Calculated properties

- Ru₄Al₃B₂ in P4/mmm, Ga-for-Al substitution (Ga_Al) (next to 2 Al, 4 B and 8 Ru), 1 of 12 replaced: r²SCAN+SOC DOS near EF (about ±0.4 eV) 0.265 states/eV per atom
- LaGaAl₃ in I4mm, neutral La on the Al site (La_Al) (4-fold site), 45-atom simulation cell: HISS DOS near EF (about ±0.4 eV) 0.377 states/eV per atom
- Cu₃Zn in C2/m, neutral Cu vacancy (V_Cu) (site 2 of 3), 32-atom simulation cell: vdW-DF-C09 DOS near EF (about ±0.4 eV) 0.262 states/eV per atom
- Ca₂RhPdSn₄ in Amm2, neutral Rh on the Sn site (Rh_Sn) (next to 5 Ca, 2 Pd, 1 Rh and 4 Sn), 32-atom simulation cell: r2SCAN DOS near EF (about ±0.4 eV) 0.405 states/eV per atom
- Ti₃Nb₂W₂N₇ in P3m1, Pb-for-W substitution (Pb_W) (site 2 of 2), 25% Pb doping: LDA DOS near EF (about ±0.4 eV) 0.403 states/eV per atom
- TaNb5V2C4 in Pm, neutral V vacancy (site 1 of 2), 24-atom cell: HSE03 DOS near EF (about ±0.4 eV) 0.420 states/eV per atom
- ZrMoCN in P3, neutral Mo on the Zr site (Mo_Zr) (3-fold site), 36-atom simulation cell: HSE06 DOS near EF (about ±0.4 eV) 0.289 states/eV per atom
- Ti₄Nb₃Pd in Pmmm, neutral Nb vacancy (V_Nb) (8-fold site), 32-atom simulation cell: PBEsol DOS near EF (about ±0.4 eV) 1.352 states/eV per atom
- LaPt₄Al₃ in C2/m: rSCAN DOS near EF (about ±0.4 eV) 0.273 states/eV per atom
- ordered FeSc₂Si₁.₅Ge₀.₅ in Cm: PBEsol DOS near EF (about ±0.4 eV) 0.720 states/eV per atom, ΔH_mix relative to FeSc₂Si₂ (Immm) and FeSc₂Ge₂ (Immm) 2.496 meV/atom
- Co2BiO6 in P-31m: HSE06 DOS near EF (about ±0.4 eV) 0.231 states/eV per atom, spin polarization near EF -88.69 %, highest spin moment of any atom 0.305 μB
- In₂AlTe₄ in I4̄2m: PBEsol DOS near EF (about ±0.4 eV) 0.288 states/eV per atom, elastic stiffness coefficient c11 47.57 GPa, elastic stiffness coefficient c12 15.22 GPa, elastic stiffness coefficient c13 15.27 GPa, elastic stiffness coefficient c33 12.33 GPa, elastic stiffness coefficient c44 14.50 GPa
- Ta₅GaB₂ in Fmmm, neutral Ga vacancy (V_Ga), 32-atom simulation cell: r2SCAN DOS near EF (about ±0.4 eV) 0.532 states/eV per atom
- TiNbW₂N₄ in Amm2, C-for-N substitution (C_N) (next to 2 Nb, 1 Ti and 3 W), 1 of 12 replaced: HSE06 DOS near EF (about ±0.4 eV) 0.132 states/eV per atom
- CoNi₄O₈ in C2/m: r2SCAN (remark: doubtful: two programs disagree under PBEsol) DOS near EF (about ±0.4 eV) 0.261 states/eV per atom, spin polarization near EF 55.27 %
- TiV₃In₂C₂ in P3m1, Mn-for-Ti substitution (Mn_Ti), 1 of 4 replaced: PBEsol DOS near EF (about ±0.4 eV) 0.654 states/eV per atom, spin polarization near EF 0.75 %, net μ_spin per cell 1.027 μB, highest spin moment of any atom 1.231 μB